First-principles data

formula  space group  case  method  remark  result
Mo(110) (clean surface)  -  C atom (in CO; bonded to O, and to 3 Mo of the surface) of the adsorbed product of the step CCTBA → CO* + C11H10Co2O5* (CCTBA dissociates at its Co-C bond), coverage 0.89 per nm²  PBEsol ΔSCF on r2SCAN+rVV10 geometries  its lab check passed, but had no case like this; the product may have lower forms  C 1s core-level binding energy relative to E_F (calibrated against one experimental peak) 284.76 eV
Zr single atom + V_Se(top) in free-standing InSe monolayer  -  -  rev-vdW-DF2 on r2SCAN+rVV10 geometries  not checked against measurements; from below, a trap on the path costs more to leave; leaving the opening costs more  out-of-plane diffusion barrier across the sheet from the top side, from the landing site 0.66 eV; bottom-to-top penetration barrier (E_b) from the as-landed adsorbed state 0.85 eV
α-cristobalite SiO2(101) with a single-silanol density of 4.9 nm⁻²  -  reaction O-GaEt(OH)* + H2O → O-Ga(OH)2* + C2H6 (co-reactant's ligand exchange; following O-H* + GaEt3 → O-GaEt2* + C2H6 and then O-GaEt2* + H2O → O-GaEt(OH)* + C2H6; the grafted Ga is bonded to one O and one OH of the surface), 1.63 nm² cell  HSE06-D3(BJ)//r2SCAN+rVV10 with a ωB97M-V cluster correction  r2SCAN+rVV10 missed its lab check on barriers; a higher saddle may lie on the way  activation energy E_a measured from the adsorbed state 2.10 eV; energy of the activated complex with the isolated reactants taken as zero 1.12 eV; reverse reaction barrier, measured from an intermediate 2.01 eV
bare m-ZrO2(-111) surface  -  ordered monolayer of the sulfonic acid C4H10O3S (R-SO3H → RSO3* + H*, R = butyl, H* on a surface anion), 2.25 molecules per nm², 1 per cell  r2SCAN+rVV10 on rev-vdW-DF2 geometries  this kind of calculation missed its lab check; such changes were mostly too negative  Φ_coated − Φ_uncoated (step in E_vac at zero band bending) -1.25 eV
4H-SiC  P63mc, no. 186  ruthenium interstitial defect (Ru_i), 4H polytype, charge +1, spin 1/2, about Cs symmetry, nucleus: C with 4 Si at 1.84 to 2.02 Å and 1 Ru at 2.21 Å, 2.21 Å from the atom with the most spin  DD-PBE0 on HSE06 geometries  -  ¹³C isotropic hyperfine parameter a_iso 12.9 MHz; anisotropic ¹³C HFC A_aniso (A∥ = A_iso + 2A_aniso) 3.12 MHz; ∫(ρ↑ − ρ↓) dV over the atom's Voronoi cell 0.031 electrons
fluorinated monoclinic HfO2(-111) surface with 18.3 F atoms per nm²  -  one impact of a neutral 25 eV Cl atom, incident along the normal, aimed at a point 0.1 Å from the highest Hf atom, on a line that passes 0.54 Å from F 1.8 Å above the top and 0.10 Å from Hf at the top, slab at 0 K, depths below the host's highest atom, negative above it  r2SCAN molecular dynamics  one trajectory, not a mean  projectile kinetic energy at 35 fs 6.05 eV; projectile kinetic energy at 48.3 fs 3.41 eV; projectile kinetic energy at 79.5 fs 2.08 eV; projectile kinetic energy at 123.1 fs 1.28 eV; projectile kinetic energy at 149 fs 1.11 eV; projectile kinetic energy at 221 fs 0.17 eV
Ni2Si  Pnma, no. 62  indium substitutional on nickel (In_Ni), the lowest of the inequivalent sites, rich limits set by the pure elements or spontaneous vacancies, ignoring other compounds  PBEsol on r2SCAN geometries  not checked against measurements  solution energy of In under Ni-rich conditions, relative to bulk In 3.04 eV; solution energy of In under Si-rich conditions, relative to bulk In 2.11 eV
reaction Ru(chd)* → Ru(cyclo[CH2CHCHCHCHCH])* + H* on Al/Ru-terminated RuAl(110)  -  chd: 1,3-cyclohexadiene  r2SCAN+rVV10//rev-vdW-DF2  this method puts whole depositions too far uphill; an adsorbate's ring lies on the surface, and has nearly left its metal; the slab's lower magnetic state isn't used  surface reaction energy ΔE, each adsorbate in its own cell -0.76 eV
wurtzite GaN  P63mc, no. 186  complex formed by a vacant gallium site and an aluminum substitutional on gallium (Va_Ga–Al_Ga), net spin 3 μB at charge 0 and 2 μB at charge -1  DD-r2SCAN  the spin is unsure; the carrier moves to other atoms on the way, and a lower barrier may exist; the carrier changes its orbital on the way; such barriers missed their lab check, and real ones can be far lower  Marcus barrier for valence-band hole capture by the -1 charge state 0.58 eV
amorphous In-Zn oxide (In:Zn = 1:1)  -  In atom (bonded to 6 O; 3.67 Å from the defect) at an O vacancy (charge +2; the missing O was bonded to 2 In and 2 Zn; nearest metals Zn at 2.1 Å, In at 2.3 Å, Zn at 2.5 Å, In at 3.0 Å and In at 3.6 Å)  r2SCAN meta-GGA  not checked against measurements; a learned potential made the glass; includes a lasting rearrangement of the glass; without the cell's charged background, about 0.2 eV higher per unit of positive charge; with the core hole its sign may differ  In 1s binding energy shift in the initial-state approximation, relative to the In mean in the pristine film 0.28 eV; initial-state In 1s core-level binding energy shift relative to the same atom in the defect-free structure -0.22 eV
SiO2/Si(111) interface  -  O atom (bonded to 2 Si at 1.62 to 1.64 Å with an angle of 153°; 1.9 Å from the defect's centre; 1.0 Å into the amorphous SiO2 from the interface) at a Si vacancy (charge -1; spin moment 1 μB; 0.9 Å into the Si from the interface) in a stack  PBEsol ΔSCF on HSE06 geometries  atoms' shifts narrowly missed their lab check; one small model of the interface; the mean of any spin-split line; the carrier is trapped on other atoms nearby  O 1s CLS vs. mean BE inside defect-free a-SiO2 -1.17 eV
bare β-Si3N4(0001)  -  surface N atom (bonded to 2 Si, and to Si of the adsorbate; 0.2 Å below the adsorbate-free surface's top heavy atom) beside the adsorbed product of the step SiCl3* → SiCl2* + Cl* (earlier: Si2Cl6 dissociates at its bond to SiCl3; SiCl3 = trichlorosilyl), coverage 0.67 per nm²  HSE06 ΔSCF on r2SCAN+rVV10 geometries  its lab check passed, but had no case like this; the surface is metastable, as it has a lower form; the product may have lower forms  N 1s BE (vs. E_vac of the adsorbate-free surface, one-point calibration to experiment) 403.59 eV; N 1s binding energy shift relative to the substrate peak 0.93 eV